Simulation summary

Within r2SCAN, tetragonal HfTaSi (P4/mbm) is found to have an incompressibility of 182 GPa.
orthorhombic BeAlCrSe4 (Imma) was studied in PBEsol, where its density equals 5.10 g cm⁻³ and its energy above the convex hull of competing phases equals 24 meV atom⁻¹.
Within r2SCAN+rVV10, the (40-1) surface of PdV2S6 (C2/m) is found to have a surface energy of 0.31 J m⁻².
trigonal Ba3Ge4Si2 (P31m) was studied in r2SCAN, where its net magnetic moment μ equals 0.00 μB/atom.
wurtsalt ZnZrN2 (P3m1) was studied in r2SCAN, where its density equals 6.23 g cm⁻³, its energy above the convex hull of competing phases equals -57 meV atom⁻¹ and its cohesive energy equals 5.30 eV per atom.
Within r2SCAN, a (110) slab of tetragonal TiTaB2 (I4_1md) is found to have a surface energy of 3.20 J m⁻².
hexagonal MgTa3B8 (P6/mmm) was studied in r2SCAN, where its shear modulus equals 227 GPa and its elastic modulus equals 535 GPa.
trigonal Al2Ti2SnSi2O13 (P312) (temperature: 300) was studied in HSE06, where its lattice thermal conductivity along the c axis at room temperature (BTE, HSE06) equals 10.81 W/mK.
Within r2SCAN+U, trigonal ordered CuGa0.5Al0.5O2 (P-3m1) is found to have a net magnetic moment μ of 0.00 μB/atom.
Within r2SCAN, the (321) surface of Pb3ZnO4 (P-43n) (remark: perhaps lowered by a distortion) is found to have a surface energy of 0.01 J m⁻².
GaO (Pbca) was studied in r2SCAN with independent particles and HSE06's gap, where its Abbe no. equals 18.0, its variation of the optical absorption onset with polarisation equals 1.40 eV, its high-frequency dielectric constant ε_∞ in the independent-particle approximation equals 3.95, its maximum theoretical power conversion efficiency (PCE) of a solar absorber layer 500 nm thick equals 3.1 % and its α(589 nm) equals 0.00 per μm.
rhombohedral NbNS (R-3m) was studied in HSE06, where its volume per atom equals 17.1 Å^3/atom.
rhombohedral Li3Ag3PbBr8 (R-3m) was studied in HSE06, where its theoretical band gap E_g equals 3.47 eV.
Within r2SCAN, orthorhombic CaAgVO4 (Pnma) is found to have an incompressibility of 60 GPa.
Within the static χ⁽²⁾, static, by perturbation theory, monoclinic InPSe2S2 (C2/m) is found to have a largest static nonlinear optical coefficient d for parallel polarisations of 0.00 pm/V and a static powder d_eff of 0.00 pm/V.
rhombohedral elemental sulfur (R-3) was studied in the Bethe-Salpeter equation for an X-ray absorption spectrum (on r2SCAN's bands), where its BSE absorption cross-section at the first S K-edge peak equals 0.65 Mb.